Computed values

Ag<sub>6</sub>CuLa<sub>4</sub>Ni [Fmm2] by r2SCAN (remark: doubtful: the cell and its end members may not have kept one structure) => formation energy referenced to the Pmm2 phases of La<sub>2</sub>Ag<sub>3</sub>Cu and La<sub>2</sub>Ag<sub>3</sub>Ni 0.816 meV/atom